DFT results

[HSE06 + one-dimensional multiphonon theory] baddeleyite-type hafnium oxide, Ti interstitial, net spin 1 μB at charge -1 and 0 μB at charge -2 (remark: such values missed their lab check badly, and real capture can be far faster): direct MPE electron capture cross section at room temperature (initial charge -1) = 7.8e-18 cm², direct MPE electron capture cross section at 150 K (initial charge -1) = 7.6e-19 cm², direct MPE electron capture cross section at 450 K (initial charge -1) = 2.4e-17 cm², direct multiphonon rate coefficient for electron capture at room temperature into the defect with initial charge q = -1 = 7.3e-11 cm³/s, apparent activation energy for thermally activated electron capture, from σn(T) near 300 K, capture at charge -1 = 0.08 eV
[HSE06 + one-dimensional multiphonon theory] 4H-SiC (P63mc), interstitial W, net spin 0 μB at charge +4 and 1 μB at charge +3 (remark: an unsure charge correction; the repulsion is overstated; such values missed their lab check badly, and real capture can be far faster): hole capture cross section by direct multiphonon emission at room temperature for the defect in charge state +3 = 8.4e-24 cm², hole capture cross section by direct multiphonon emission at 450 K for the defect in charge state +3 = 1.1e-22 cm², direct multiphonon hole capture coefficient at room temperature for the defect in charge state +3 = 7.6e-17 cm³/s, Ea(σp) near 300 K, q = +3 before capture = 0.18 eV